With rev-vdW-DF2, we obtain for As₁₅Cu₁₂PbPt₄Sr₈ [I4̄m2, no. 119] a mean density of states in a window of roughly ±0.4 eV centred on EF of 0.376 states/eV per atom.
With PET-OMat-S (machine-learned potential), we obtain for Cd₃Mg₄S₈Zn [P1, no. 1] a polycrystalline shear wave velocity of 2.437 km s⁻¹ and an elastic Debye temperature θD of 283.2 K.